First-principles data

Compound; Space group; System; Method; Remark; Result; lab value
tetragonal iron trigallide (FeGa3); P42/mnm, tetragonal; V_Fe[0], 32-atom cell; DFT (PBE); doubtful: the moment doesn't fit the electron count, so bands are partly filled on this k-mesh; "net spin moment of the cell 1.334 μB; largest spin moment on one atom 0.634 μB"; -
monoclinic TiNb2Al9; C2/m, monoclinic; (100) surface plane, 6.8 Å film; DFT-LDA; -; surface energy 1.9 J/m2; -
cinnabar cadmium telluride; P3121, trigonal; -; r2SCAN meta-GGA; doubtful: it includes the strain energy of another functional's geometry; energy of formation -0.5 eV/atom; CdTe (zincblende, F-43m): formation enthalpy -100 kJ/mol, or -0.518 eV/atom
trigonal Ga2SeS; P3m1, trigonal; ultrathin sheet, 1 layer; PBE+D3; -; hole mass (harmonic mean over directions) 3.149 m_e; -
cubic ZrNi4Zn; F-43m, cubic; Nb_Zr, 1 in 4; SevenNet-l3i5 (machine-learned potential); -; substitution energy 1.2 eV; -
Pt2Si3; P63/mmc; -; r2SCAN meta-GGA; doubtful: it includes the strain energy of another functional's geometry; energy of formation -0.5 eV/atom; -
Ba2GeSi; Amm2; -; WC; doubtful: it includes the strain energy of another functional's geometry; energy of formation -0.6 eV/atom; -
cubic YCu2Er; Fm-3m, cubic; -; DFT (PBEsol); -; volume 20 Å³/atom; -
orthorhombic BaSrOI2; Ima2, orthorhombic; -; DFT (PBE); -; energy of mixing from Sr2OI2 and Ba2OI2 in the Ibam structure 7.544 meV/atom; -
BaCuNiAs2; I-4m2; -; SevenNet-l3i5 (machine-learned potential); without LO-TO splitting; top optical phonon 205 cm-1; -
cubic lithium hydride (LiH); Fm-3m, cubic; (001) surface plane, 16.1 Å film; revPBE; doubtful: it includes the strain energy of another functional's geometry; surface energy 0.2 J/m2; -
monoclinic zirconium titanate (ZrTiO4); Pc, monoclinic; (010) surface plane, 5.0 Å film; DFT (PBEsol); -; electron affinity 4.4 eV; -
orthorhombic WMoSi4; Cmmm, orthorhombic; -; DFT (PBE); without LO-TO splitting; top optical phonon 434 cm-1; -
orthorhombic HfZr3O8; Immm, orthorhombic; -; r2SCAN meta-GGA; -; energy of formation -3.7 eV/atom; -
Al4AsP3; P-43m; -; RPBE; -; mean electron mass 0.31 m_e; -
NaLiCl2; P4/mmm; -; DFT (PBE); -; "mean electronic relative permittivity 2.711; long-wavelength refractive index (mean over directions) 1.646; birefringence (extraordinary less ordinary index) 0.000"; -